We ran r²SCAN+rVV10 on CdGeMg2O4 (Pmm2) (remark: doubtful: the gap is so narrow that the bands may be inverted) and found that its orientationally averaged effective hole mass (harmonic average) is 2.220 mₑ. We ran LDA on CuLa₂O₆Pd (R3̄, rhombohedral) and found that its density of electronic states g(E) within roughly 0.2 eV on either side of the Fermi level is 0.514 states/eV per atom. We ran rVV10 on C4H12F4O2Se2Sn2 (P-1) and found that its atomic volume is 11.9 Å³/atom. We ran HSE06 on Cu₃Ga₂Ni₃ (Pmmm, orthorhombic) (biaxially strained by -3% in the (010) plane) and found that its density of electronic states g(E) within roughly 0.2 eV on either side of the Fermi level is 0.192 states/eV per atom. When CoCuIrNi (P3m1, trigonal) is calculated with SevenNet-l3i5 (machine-learned potential), the B0 is 200 GPa. We ran r²SCAN+D3(BJ) on O₃Se (Cmcm, orthorhombic) (under 4 GPa pressure) and found that its calculated energy gap is 2.30 eV. We ran HSE06+D3 on AlS2 (P-1) (on the lattice of GaS2) and found that its calculated lowest direct band-gap energy E_dir is 2.578 eV, its isotropic shear modulus μ (Hill approximation) is 12.75 GPa, its aggregate Young's modulus Y (VRH) is 30.95 GPa and its Poisson's ratio νH in the Hill approximation is 0.214. When C5H3Br2N (Fmm2) is calculated with rVV10, the frequency of the lowest Γ-point optical mode (negative values denote imaginary frequencies) is 33.43 1/cm.